DFT results

ωB97M-V//r²SCAN+rVV10 gives the etch reaction YF3(s) + 3 Hhfac(g) → Y(hfac)3(g) + 3 HF(g) of solid YF₃ [Pnma] (remark: only r2SCAN+rVV10 has a lab check's verdict) a total reaction energy per atom removed of 2.82 eV.
r²SCAN + Landauer transport predicts that Mn at the Σ5 (310)[001] symmetric tilt grain boundary in bcc Mo (substituting for Mo, 3.19 solute atoms per nm²) (remark: this method missed its lab check on pure metals' clean boundaries; the functionals differ widely on the added resistance; what a magnetic solute adds depends strongly on the functional; the functionals differ on the solute's moment; may not be converged) has an AR_↑ of 1.73 fΩ m² and a spin-down areal resistance of 1.55 fΩ m².
HSE06 ΔSCF on r²SCAN geometries gives an O atom (neighbours Ga at 1.89 Å (which has 4 O), Zn at 1.91 Å (5 O), In at 2.11 Å (5 O), In at 2.29 Å (5 O)) in amorphous multicomponent oxide with In, Ga and Zn cations in a mole ratio of 3:1:1 (defect-free, quenched sample 4) (remark: not checked against measurements; a learned potential made the glass) an O 1s binding energy relative to the average for oxygen in the defect-free film of 0.56 eV.
r²SCAN+rVV10//rev-vdW-DF2 predicts that the reaction IrF5* → IrF4* + F* on Si-terminated IrSi(011) (axes b < a < c) (remark: this method puts whole depositions too far uphill) has a ΔE of reaction with adsorbates at infinite separation of -2.11 eV.
r²SCAN with HSE06 band edges gives Ni_Si in elemental silicon-I (remark: this method missed its lab check on levels) a zero-phonon line for hole capture in charge state -1 of 0.73 eV.
LAK with a full core hole on r²SCAN geometries gives an O atom (neighbours In at 2.09 Å (which has 6 O), In at 2.11 Å (6 O), In at 2.24 Å (5 O), In at 2.26 Å (6 O); 3.19 Å from the defect) at an O vacancy (charge +2; the missing O was bonded to 1 In and 2 Ga; nearest metals Ga at 1.9 Å, In at 2.5 Å, Ga at 2.7 Å, In at 3.4 Å and Ga at 3.5 Å) in amorphous In-Ga mixed oxide with a molar In-to-Ga ratio of 1:1 (1 eV broadening, energy scale calibrated to ZnO's measured peak) (remark: not checked against measurements; a learned potential made the glass; includes a lasting rearrangement of the glass) a peak absorption cross section at the oxygen K edge (1st peak out of 3) of 0.84 Mb, an O K-edge XAS peak cross-section (peak 2 of 3) of 0.83 Mb and an O K-edge XAS peak height (absolute cross section, 3rd of 3 peaks) of 0.72 Mb.
r²SCAN predicts that a Zn atom (bonded to 4 O; 3.73 Å from the defect) at an O vacancy holding one H (charge +1; as H on metal; the missing O was bonded to 2 In and 1 Zn; nearest metals In at 2.1 Å, Zn at 2.5 Å, In at 2.6 Å, Zn at 2.9 Å and Zn at 3.7 Å) in a-InGaZnO₄ at a low density of 4.75 g/cm³ (remark: not checked against measurements; a learned potential made the glass; without the cell's charged background, about 0.2 eV higher per unit of positive charge; with the core hole its sign may differ) has an initial-state Zn 1s core-level binding energy shift relative to the Zn average in the defect-free film of 0.32 eV and a Zn 1s binding energy shift without final-state effects, relative to the same atom in the absence of the defect of 0.24 eV.
ωB97M-V//r²SCAN+rVV10 predicts that OH adsorbed on amorphous Al2O3 with 7.2 OH per nm² (coverage 0.90 per nm², reacted: OH2 (with H from the surface, on Al)) (remark: not checked against measurements; one small patch, and a learned potential made the glass; the surface is metastable, as it has a lower form; other products may be lower) has a reactive chemisorption energy, gas-phase reference (negative = exothermic) of -1.18 eV.